First-principles data

Calculations on transition state 2 in the aqueous-phase scission of the Si-Si bond of Si(SiH3)F2-SiH3, a cluster model of Si, by the OH⁻ anion (1 further explicit water, etchant at 1 mol/L, associative path; at this point: Si-Si breaks and H transfer) with B3LYP-D4/C-PCM yield an interatomic distance r(Si-Si) for the bond to the departing group of 3.420 angstrom and an abs(ν_imag) of 75 1/cm. With PBEsol ΔSCF on r²SCAN+rVV10 geometries, we obtain for a C atom (in C8H24N4Ta; bonded to 3 H and N; one of 8 alike) of reacted Ta(NMe2)5 (split into C8H24N4Ta (on Ru) and C2H6N (on Ru)) on bare Ru(0001) (coverage 0.99 per nm²) (remark: not checked against measurements; other products may be lower) a C 1s BE shift (adsorbate-free surface WF added, ref. C bonded to 3 H and N in PDMAT gas) of 0.10 eV. Calculations on the aqueous cleavage of the Si-O bond of SiF3-OSi(OSiH3)3 (a cluster model of SiO2) by water (helped by H3PO4) (3 further explicit waters, etchant at 1 mol/L, associative path) with PBE0-D3(BJ)/SMD//B3LYP-D4 (remark: this method missed its lab check; no saddle was found, so a constrained structure stands in for it) yield a ΔG‡(TS1) vs. separated reactants (Si–O formation, 25 °C) of 33.0 kJ mol⁻¹. Calculations on a Ga atom (bonded to 4 O; to 5 O without the defect; 2.40 Å from the defect) at an O vacancy (charge +2; the missing O was bonded to 2 In and 2 Ga; nearest metals Ga at 2.3 Å, In at 2.4 Å, Ga at 2.4 Å, In at 2.4 Å and Ga at 3.3 Å) in amorphous indium gallium oxide with an atomic In:Ga ratio of 1:2 with HSE06 on r²SCAN geometries (remark: such values missed their lab check; a learned potential made the glass) yield a ⁷¹Ga QCC (C_Q) of 4.3 MHz. With optB86b-vdW on r²SCAN geometries, we obtain for vacancy-mediated Y diffusion in AlSc in Pm-3m (starting from Y_Al + V_Al, lowest-energy pair with Y moved to the Sc site) (remark: not checked against measurements; the host rearranges differently round the pair and the lone vacancy) a vacancy–solute binding energy, positive for attraction of 0.59 eV. Calculations on an O atom (bonded to Ru, and to Si of the surface; one of 4 alike) of intact adsorbed RuO4 on clean CoSi2(111) surface with Si–Co–Si trilayer termination (0.91 nm⁻² coverage) with PBEsol ΔSCF on r²SCAN+rVV10 geometries (remark: not checked against measurements; partly dissociated, with a bond stretched by over 18%; may be in another magnetic state; at best metastable, as a reacted form is lower; a bond of the surface opens) yield an O 1s binding energy shift relative to O bonded to Ru in gas-phase RuO4 (work function of the adsorbate-free surface added) of -4.88 eV. With rev-vdW-DF2, we obtain for CH3O adlayer on the Rh(100) surface (surface cell area 1.16 nm²) a mean formation energy per adsorbate at 0.9 per nm², referenced to CH4(g), H2O(g) and H2(g) of 0.66 eV, a mean formation energy per adsorbate at 2.6 per nm², referenced to CH4(g), H2O(g) and H2(g) of 0.68 eV, a mean formation energy per adsorbate at 4.3 per nm², referenced to CH4(g), H2O(g) and H2(g) of 0.69 eV, a mean formation energy per adsorbate at 6.0 per nm², referenced to CH4(g), H2O(g) and H2(g) of 0.70 eV, a mean formation energy per adsorbate at 6.9 per nm², referenced to CH4(g), H2O(g) and H2(g) of 0.70 eV and a mean formation energy per adsorbate at 7.7 per nm², referenced to CH4(g), H2O(g) and H2(g) of 0.80 eV. Calculations on a Cl atom (bonded to B, and to Al of the surface; one of 2 alike) of intact adsorbed BCl3 on partially F-terminated AlN(0001) (three F to every four top Al atoms) (1.00 nm⁻² coverage) with HSE06 ΔSCF on r²SCAN+rVV10 geometries (remark: not checked against measurements; the slab has an unscreened polarization field; a bond of the surface opens) yield a Cl 2p3/2 XPS chemical shift referenced to the Cl atom bonded to B in the free BCl3 molecule of -0.26 eV. With HSE06 on r²SCAN+rVV10 geometries, we obtain for the WSSe/WSSe bilayer (AbA BcB, bottom layer S-W-Se, top layer Se-W-S, both read upward) (anion sites in capitals, lowest plane first, at a biaxial strain of -4%) (remark: not checked against measurements) a K-point splitting of the top two valence bands of 28 meV and a site-averaged interlayer electrostatic potential difference φ_upper − φ_lower of -18.6 mV. Calculations on the reaction Cu* + Br* + PMe3(g) → Cu vacancy + CuBr(PMe3)(g) at a top Cu atom (originally bonded to 3 Br) on (110) CuBr surface (1.78 nm² surface cell) with ωB97M-V//r²SCAN+rVV10 (remark: not checked against measurements; the whole slab distorted, so it may not be the real surface) yield an overall reaction energy per removed atom of 0.69 eV. Calculations on an O atom (bonded to 1 Ga and 3 Zn at 1.87 to 2.07 Å) in amorphous Ga-Zn oxide (Ga:Zn = 1:1) (defect-free, quenched sample 7) with DFT-r2SCAN (remark: such values missed their lab check; a learned potential made the glass) yield a NQCC C_Q for ¹⁷O of 3.12 MHz and a quadrupolar asymmetry parameter η_Q of 0.48. Calculations on the reactant complex of the gas-phase ligand exchange Ti(N(CH3)2)2Cl2 + Al(CH3)3 → Ti(N(CH3)2)(CH3)Cl2 + Al(N(CH3)2)(CH3)2 (calculated as a singlet) with PBE0-D3(BJ)//ωB97X-D3(BJ) (remark: not checked against measurements) yield a ΔH_298 with respect to the isolated reactants of -72.6 kJ mol⁻¹. Calculations on a Zn atom (bonded to 4 O; 3.55 Å from the defect) at interstitial H (charge -1; as a hydroxyl; nearest metals Zn at 2.5 Å, In at 2.7 Å, Zn at 2.7 Å, Zn at 2.8 Å and In at 3.1 Å) in amorphous In-Ga-Zn-O (In:Ga:Zn = 2:1:3) with HSE06 on r²SCAN geometries (remark: such values missed their lab check; a learned potential made the glass; metals trap two of the electrons, and in HSE06 such forms are almost never as stable as charge +1; includes a lasting rearrangement of the glass) yield a zinc-67 quadrupolar coupling C_Q of 13.8 MHz. With r²SCAN on HSE06 geometries, we obtain for Au at a substitutional site neighboring vanadium in an interstitial position in Si (charge +2, spin 1, about C2v symmetry, nucleus: Si with 4 Si at 2.34 to 2.35 Å, 4.8 Å from the atom with the most spin, mean of 2 alike) a local spin population from Voronoi analysis of 0.019 electrons. Calculations on the aqueous cleavage of the Si-Si bond of SiH3-SiH3 (a cluster model of silicon) by HF (2 further explicit waters, etchant at 1 mol/L, associative path) with r²SCAN-D4/SMD//B3LYP-D4 (remark: this method missed its lab check) yield an effective activation Gibbs energy at 25 °C (maximum rise above the lowest preceding minimum, reactants included) of 109.6 kJ mol⁻¹ and a log10 of the per-bond transition state theory rate in s⁻¹ at 25 °C in 1 M etchant of -6.4. Calculations on an O atom (bonded to 3 In and 1 Zn; 3.33 Å from the defect) at an O vacancy holding two H (charge +2; as one H on metal and a hydroxyl; the missing O was bonded to 4 Zn; nearest metals Zn at 1.9 Å, Zn at 1.9 Å, Zn at 2.1 Å, Zn at 3.2 Å and Zn at 3.4 Å) in amorphous indium zinc oxide with an atomic In:Zn ratio of 1:3 with LAK on r²SCAN geometries (remark: such values missed their lab check; a learned potential made the glass; the sign means little, as η is near 1) yield a NQCC C_Q for ¹⁷O of -1.77 MHz. Calculations on the wet-etch step in which aqueous HF2⁻ breaks the Ta-O bond of the Ta2O5 cluster model TaO(OH)2-OTaO(OH)2 (extra explicit waters: 4, etchant: 1 M, path: new group binds to the metal first) with ωB97M-V/SMD//B3LYP-D4 (remark: this method missed its lab check; the change with temperature is unreliable; the metal has fewer neighbors than in many solids, so may react far more easily than its film; the metal may hold too few waters; ωB97M-V's barriers on metals are below measured ones; forms with a further bridge, which can be much lower, were left out) yield an effective activation Gibbs energy at 80 °C (maximum rise above the lowest preceding minimum, reactants included) of 60.6 kJ mol⁻¹ and a log10 of the per-bond transition state theory rate in s⁻¹ at 80 °C in 1 M etchant of 3.9. Calculations on the reaction N2H4 → NHNH2* + H* (dissociative adsorption) on bare m-WO3(001) (1.08 nm² surface cell) with RPBE//r²SCAN+rVV10 (remark: r2SCAN+rVV10 missed its lab check on barriers; charge probably enters the slab's conduction band, so it's sensitive to the k-mesh and method) yield a transition-state energy relative to the adsorbed state of 1.03 eV, a ΔE_TS with reactants at infinite separation as reference of 0.44 eV, a reverse activation energy of -0.03 eV and an E_a,overall (largest energy increase from any state to a later one) of 1.07 eV. Calculations on Mo on C's site in Si2CN4 in Aea2 with DFT-r2SCAN (remark: the spin is unsure) yield a number of unpaired electrons (q = +2) of 0.0, a number of unpaired electrons (q = +1) of 1, a number of unpaired electrons (q = 0) of 2, a number of unpaired electrons (q = -1) of 1, a number of unpaired electrons (q = -2) of 0.0 and a number of unpaired electrons (q = -3) of 1. With r²SCAN+rVV10 on rescaled r²SCAN geometries, we obtain for F_i in Al3Ni2 in P-3m1 (HF/H2 atmosphere at 1 bar per gas, in the absence of compound formation) (remark: not checked against measurements) a log10 of the fluorine solubility (atoms per host atom) at 100 °C of -5.3, a log10 of the fluorine solubility (atoms per host atom) at 400 °C of -4.8 and a log10 of the fluorine solubility (atoms per host atom) at 800 °C of -4.5. Calculations on O vacancy near the amorphous HfO2/amorphous SiO2 interface (at a depth of 5.5 Å in amorphous HfO2 from interface 1) with DFT-r2SCAN (remark: one site in one model; a lower structure may be missing; the same calculation in HSE06 missed its lab check) yield a +2/+1 CTL referenced to the VBM of amorphous HfO2 of 2.92 eV. Calculations on a Hf atom (bonded to 4 Cl, and to C of the surface) of intact adsorbed HfCl4 on bare 4H-SiC(11-20) (coverage 0.93 per nm²) with PBEsol ΔSCF on r²SCAN+rVV10 geometries (remark: not checked against measurements; less sure, as electrons probably drifted into a level that the hole pulls down; less sure for a transition metal in a compound) yield a ΔE_B(Hf 4f7/2) relative to Hf bound to 4 Cl in HfCl4(g) of -1.69 eV. With r²SCAN molecular dynamics, we obtain for one impact of a neutral 35 eV Ar atom on NH2- and NH-containing a-Si3N4 in a rearranged atomic configuration (incident along the normal, aimed at a point 0.1 Å from the highest Si atom, on a line that passes 0.60 Å from H 0.7 Å above the top and 0.66 Å from N at the top, slab at 0 K) (remark: not checked against measurements; a longer run might end differently; one trajectory, not a mean; a learned potential made the glass) a count of broken slab bonds among the remaining atoms after relaxation of 3 and a new-bond count of the slab between retained atoms, after relaxing of 6. With rev-vdW-DF2//r²SCAN+rVV10, we obtain for the reaction WF5* → WF4* + F* (further dissociation; following WF6 → WF5* + F*; the grafted W is bonded to four Ta of the surface) on bare Ta(110) facet (1.23 nm² surface cell) (remark: not checked against measurements; the starting surface has a lower form) a reverse activation energy of 1.20 eV.